Nb2Fe3Co9P7 (P-6) by r2SCAN meta-GGA => mass per unit volume 7.76 g cm⁻³, ΔE vs. competing phases -31 meV per atom, cohesive energy (E_coh) 5.04 eV/atom, Fermi-level density of states 0.38 per eV per atom
NiTa3S6 (P6_322) by r2SCAN meta-GGA => mass per unit volume 7.61 g cm⁻³, ΔE vs. competing phases -10 meV per atom, cohesive energy (E_coh) 5.78 eV/atom, Fermi-level density of states 0.25 per eV per atom
ordered In0.8Ga0.2As (I-4) by r2SCAN+rVV10 => mass per unit volume 5.57 g cm⁻³, ΔE vs. competing phases 3 meV per atom, cohesive energy (E_coh) 3.26 eV/atom
Mn2CrSbO6 (P2_1) by r2SCAN+U => mass per unit volume 5.54 g cm⁻³, ΔE vs. competing phases 34 meV per atom
NaWO3F (Cmc2_1) by r2SCAN meta-GGA => mass per unit volume 5.71 g cm⁻³, cohesive energy (E_coh) 5.63 eV/atom
SbAsOSeS (P21/c) by r2SCAN+D4 => mass per unit volume 4.57 g cm⁻³, ΔE vs. competing phases 68 meV per atom
silicon nitride (C2/m) by r2SCAN meta-GGA => mass per unit volume 3.00 g cm⁻³, ΔE vs. competing phases 99 meV per atom, cohesive energy (E_coh) 5.92 eV/atom; vs experiment: Si3N4 (phase not stated): density 3.19 g/cm³ (theoretical density); Si3N4 (α, P31c): cohesive energy 3993.2 kJ/mol
PbTcO3 (R-3c) by r2SCAN meta-GGA => mass per unit volume 9.29 g cm⁻³, ΔE vs. competing phases 13 meV per atom, cohesive energy (E_coh) 5.02 eV/atom
ZrGeSi (Fdd2) by r2SCAN meta-GGA => mass per unit volume 6.13 g cm⁻³, ΔE vs. competing phases 138 meV per atom, cohesive energy (E_coh) 5.26 eV/atom, Fermi-level density of states 0.32 per eV per atom
ordered In0.5Ga0.5S (I4/mcm) by r2SCAN meta-GGA => mass per unit volume 4.40 g cm⁻³, cohesive energy (E_coh) 3.42 eV/atom
cobalt(II) oxide (P4/nmm) by r2SCAN+U+rVV10 => mass per unit volume 5.62 g cm⁻³, ΔE vs. competing phases 303 meV per atom; vs experiment: CoO (rock salt, Fm-3m): density 6.44 g/cm³ (303 K, X-ray density)
palmierite-type Ba3Nb2O8 (R-3m) by r2SCAN+rVV10 => mass per unit volume 5.41 g cm⁻³, ΔE vs. competing phases 45 meV per atom, cohesive energy (E_coh) 6.51 eV/atom
BiNi2O6 (P-31m) by r2SCANh => mass per unit volume 7.50 g cm⁻³, ΔE vs. competing phases 118 meV per atom
Mg2Sn3Se8 (P4_332) by r2SCAN+rVV10 => mass per unit volume 5.01 g cm⁻³, ΔE vs. competing phases 123 meV per atom, cohesive energy (E_coh) 3.36 eV/atom
Hg2Cd2TeSe3 (P-4m2) by r2SCAN+rVV10 => mass per unit volume 6.81 g cm⁻³, ΔE vs. competing phases 52 meV per atom, cohesive energy (E_coh) 2.26 eV/atom
LiMgCd3InO6 (C2) by r2SCAN meta-GGA => mass per unit volume 6.86 g cm⁻³, ΔE vs. competing phases 40 meV per atom, cohesive energy (E_coh) 3.88 eV/atom